BLYP gives monoclinic Zn2CrO4 [C2/c] a net magnetic moment of 0.29 μB per atom.